Simulation summary

compound; space group; case; theory; remark; result
tetragonal Ti2N; P42/mnm, tetragonal; hydrogen trapped by the nitrogen vacancy, hydrogen with 6 Ti in its first coordination shell; PBEsol on rescaled r2SCAN geometries; not checked against measurements; "interstitial H–vacancy binding energy without zero-point correction (positive = attractive) 0.36 eV; H–vacancy binding energy (relative to interstitial H, positive for attraction, with r2SCAN ZPE correction) 0.39 eV"
cubic AlIr; Pm-3m, cubic; hydrogen trapped by the iridium vacancy, H adjacent to 1 Ir and 4 Al; r2SCAN+rVV10 on rescaled r2SCAN geometries; "not checked against measurements; the real crystal is probably full of vacancies, unlike this ideal one"; "interstitial H–vacancy binding energy without zero-point correction (positive = attractive) 0.99 eV; H–vacancy binding energy (relative to interstitial H, positive for attraction, with r2SCAN ZPE correction) 0.97 eV"
trigonal Ta2C; P-3m1, trigonal; hydrogen trapped by the carbon vacancy, hydrogen with 6 Ta in its first coordination shell; PBEsol on rescaled r2SCAN geometries; not checked against measurements; "interstitial H–vacancy binding energy without zero-point correction (positive = attractive) 0.35 eV; H–vacancy binding energy (relative to interstitial H, positive for attraction, with r2SCAN ZPE correction) 0.41 eV"
TaB2; P6/mmm; H trapped at a vacancy of B, H next to 3 Ta and 4 B; PBEsol on rescaled r2SCAN geometries; "not checked against measurements; the real crystal is probably full of vacancies, unlike this ideal one"; "interstitial H–vacancy binding energy without zero-point correction (positive = attractive) 1.59 eV; H–vacancy binding energy (relative to interstitial H, positive for attraction, with r2SCAN ZPE correction) 1.60 eV"
tetragonal Al3Ti; I4/mmm, tetragonal; hydrogen trapped by the titanium vacancy, H adjacent to 1 Ti and 3 Al; r2SCAN+rVV10 on rescaled r2SCAN geometries; "not checked against measurements; a site further from the vacancy may bind it more"; "interstitial H–vacancy binding energy without zero-point correction (positive = attractive) -0.08 eV; H–vacancy binding energy (relative to interstitial H, positive for attraction, with r2SCAN ZPE correction) -0.07 eV"
hexagonal TaN; P-62m, hexagonal; hydrogen trapped by the nitrogen vacancy, H adjacent to 5 Ta and 2 N; RPBE on rescaled r2SCAN geometries; not checked against measurements; "interstitial H–vacancy binding energy without zero-point correction (positive = attractive) 0.73 eV; H–vacancy binding energy (relative to interstitial H, positive for attraction, with r2SCAN ZPE correction) 0.79 eV"
W; Im-3m; H trapped at a vacancy, H next to 5 W; r2SCAN+rVV10 on rescaled r2SCAN geometries; -; interstitial H–vacancy binding energy without zero-point correction (positive = attractive) 1.32 eV
trigonal Al3Ni2; P-3m1, trigonal; hydrogen trapped by the nickel vacancy, hydrogen with 2 Al in its first coordination shell; PBEsol on rescaled r2SCAN geometries; not checked against measurements; "interstitial H–vacancy binding energy without zero-point correction (positive = attractive) 0.22 eV; H–vacancy binding energy (relative to interstitial H, positive for attraction, with r2SCAN ZPE correction) 0.26 eV"
Ni3Si; Pm-3m; H trapped at a vacancy of Si, H next to 3 Ni; PBEsol on rescaled r2SCAN geometries; not checked against measurements; "interstitial H–vacancy binding energy without zero-point correction (positive = attractive) 0.33 eV; H–vacancy binding energy (relative to interstitial H, positive for attraction, with r2SCAN ZPE correction) 0.32 eV"
cubic WN; Pm-3m, cubic; hydrogen trapped by the tungsten vacancy, H adjacent to 3 W, with N of the host shifted off the regular lattice sites; PBEsol on rescaled r2SCAN geometries; not checked against measurements; "interstitial H–vacancy binding energy without zero-point correction (positive = attractive) 0.55 eV; H–vacancy binding energy (relative to interstitial H, positive for attraction, with r2SCAN ZPE correction) 0.50 eV"
orthorhombic TiSi; Pnma, orthorhombic; hydrogen trapped by the silicon vacancy, hydrogen with 3 Ti in its first coordination shell; RPBE on rescaled r2SCAN geometries; not checked against measurements; "interstitial H–vacancy binding energy without zero-point correction (positive = attractive) 1.07 eV; H–vacancy binding energy (relative to interstitial H, positive for attraction, with r2SCAN ZPE correction) 1.07 eV"
hexagonal Co; P63/mmc, hexagonal; H at a vacancy trap site, FM state, H 5-fold coordinated to Co; RPBE; -; "interstitial H–vacancy binding energy without zero-point correction (positive = attractive) 0.20 eV; ZPE-corrected binding energy of interstitial hydrogen to the vacancy (positive for attraction) 0.22 eV"
orthorhombic Ni2Si; Pnma, orthorhombic; hydrogen trapped by the silicon vacancy, hydrogen with 5 Ni in its first coordination shell; PBEsol on rescaled r2SCAN geometries; not checked against measurements; "interstitial H–vacancy binding energy without zero-point correction (positive = attractive) 1.10 eV; H–vacancy binding energy (relative to interstitial H, positive for attraction, with r2SCAN ZPE correction) 1.11 eV"
cubic TaC; Fm-3m, cubic; hydrogen trapped by the tantalum vacancy, hydrogen with 1 C in its first coordination shell; RPBE on rescaled r2SCAN geometries; not checked against measurements; "interstitial H–vacancy binding energy without zero-point correction (positive = attractive) 1.80 eV; H–vacancy binding energy (relative to interstitial H, positive for attraction, with r2SCAN ZPE correction) 1.84 eV"
hexagonal AlTi2N; P63/mmc, hexagonal; hydrogen trapped by the nitrogen vacancy, hydrogen with 6 Ti in its first coordination shell; RPBE on rescaled r2SCAN geometries; not checked against measurements; "interstitial H–vacancy binding energy without zero-point correction (positive = attractive) 0.93 eV; H–vacancy binding energy (relative to interstitial H, positive for attraction, with r2SCAN ZPE correction) 0.96 eV"
hexagonal MoP; P-6m2, hexagonal; hydrogen trapped by the molybdenum vacancy, hydrogen with 2 Mo in its first coordination shell; r2SCAN+rVV10 on rescaled r2SCAN geometries; not checked against measurements; "interstitial H–vacancy binding energy without zero-point correction (positive = attractive) 0.50 eV; H–vacancy binding energy (relative to interstitial H, positive for attraction, with r2SCAN ZPE correction) 0.52 eV"